Simulation summary

DFT (r2SCAN) predicts that TaAu<sub>2</sub>Pd in Pmmn, no. 59 (remark: doubtful: two programs disagree under PBEsol) has a refractive index at a wavelength of 589 nm of 3.716. DFT-PBEsol predicts that Nb<sub>3</sub>W<sub>4</sub>Mo in P4/mmm, no. 123 (remark: doubtful: two programs disagree under PBEsol) has a refractive index at a wavelength of 589 nm of 3.439 and an imaginary refractive index (589 nm) of 3.682. DFT (r2SCAN) gives Mo<sub>2</sub>IrCo<sub>5</sub> in Amm2, no. 38 (remark: doubtful: two programs disagree under PBEsol) a refractive index at a wavelength of 589 nm of 5.646, an imaginary refractive index (589 nm) of 5.096 and an imaginary refractive index (193 nm) of 2.421. WC gives SrMgSn<sub>2</sub>Se<sub>4</sub> in Cmmm, no. 65 (+3% isotropic strain within the (100) plane) (remark: doubtful) a refractive index at a wavelength of 589 nm of 3.543 and an imaginary refractive index (589 nm) of 2.962. DFT-PBEsol gives InB<sub>3</sub>NP<sub>3</sub> in Pm, no. 6 (P = 12 GPa) (remark: doubtful) a refractive index at a wavelength of 589 nm of 3.171 and an imaginary refractive index (589 nm) of 2.691. DFT (LDA) predicts that Zr<sub>2</sub>WSi<sub>2</sub> in P4/mbm, no. 127 (+2.4% isotropic strain within the (001) plane) (remark: doubtful) has a refractive index at a wavelength of 589 nm of 3.720. DFT-PBEsol gives IrAlO<sub>4</sub> in I4<sub>1</sub>md, no. 109 (P = 10 GPa) a refractive index at a wavelength of 589 nm of 2.256.